Computed values

When monoclinic Ge4 Hf4 Ni1 (C2/m) is calculated with DFT-r2SCAN, the plasma energy is 3.12 eV, the r.m.s. Fermi speed is 3.60 ×10⁵ m/s, the product of resistivity and mean free path is 19.9 ×10⁻¹⁶ Ω m², the ωp,min is 3.01 eV, the ħω_p (max) is 3.30 eV and the ρλ along the most favorable axis is 17.3 ×10⁻¹⁶ Ω m².
When tetragonal Ru1 V2 W1 (P4/mmm) is calculated with DFT-r2SCAN, the nearest-neighbour V–Ru distance is 2.62 angstrom and the nearest-neighbour V–W distance is 2.63 angstrom.